Computed values

* C4H9NO4Se (Pc): HSE06+D3 density 1.897 g/cm^3, mean distance to the closest neighbouring atom 1.152 Å, lattice parameter a 7.195 Å, cell parameter along the b axis 4.887 Å, length of lattice vector c 12.02 Å, β (conventional cell) 117.5 °
* Mn2CoFe3 (C2/m): DFT (PBEsol) (remark: doubtful) density 8.994 g/cm^3, mean distance to the closest neighbouring atom 2.418 Å, lattice parameter a 7.797 Å, cell parameter along the b axis 3.434 Å, length of lattice vector c 4.909 Å, β (conventional cell) 109.1 °
* ReTaTe4 (Amm2): rev-vdW-DF2 density 9.318 g/cm^3, mean distance to the closest neighbouring atom 2.752 Å
* Sb3Al5PAs7 (R3m): DFT (r2SCAN) density 4.155 g/cm^3, mean distance to the closest neighbouring atom 2.508 Å, lattice parameter a 3.975 Å, length of lattice vector c 92.49 Å, average distance from the Sb site to its 4 nearest neighbors 2.888 Å
* Ru4Ti3 (I4/mmm): DFT (r2SCAN) density 8.901 g/cm^3, mean distance to the closest neighbouring atom 2.576 Å, lattice parameter a 3.068 Å, length of lattice vector c 21.71 Å, mean distance between the Ru site and its first-shell neighbors 2.799 Å
* Na2H4InO4Br (P4/nmm): hybrid DFT (HSE06) density 3.074 g/cm^3, mean distance to the closest neighbouring atom 1.427 Å, lattice parameter a 7.921 Å, length of lattice vector c 5.317 Å, average distance from the Br site to its 4 nearest neighbors 2.454 Å
* Ga4Ni2HfLu (Amm2): DFT (PBEsol) density 10.18 g/cm^3, mean distance to the closest neighbouring atom 2.494 Å, lattice parameter a 6.344 Å, cell parameter along the b axis 4.050 Å, length of lattice vector c 9.520 Å, average distance from the Hf site to its 13 nearest neighbors 2.945 Å
* SnZrLi8O8 (Amm2): hybrid DFT (HSE06) density 3.445 g/cm^3, mean distance to the closest neighbouring atom 1.947 Å, lattice parameter a 6.376 Å, cell parameter along the b axis 8.152 Å, length of lattice vector c 7.296 Å, average distance from the Zr site to its 4 nearest neighbors 1.971 Å